Computed values

Compound	Space group	System	Functional	Remark	Substitution energy [eV]
intermetallic Ca₆Zn₅Ga	C2/m	Mg substitutional on Zn (site 2 of 3), sublattice concentration 1/15	DFT-HSE06	-	0.3
gallium selenide (GaSe)	P6̄m2	Mg substitutional on Se (site 2 of 2), sublattice concentration 1/16	optB88-vdW	doubtful: it includes the strain energy of another functional's geometry	2.3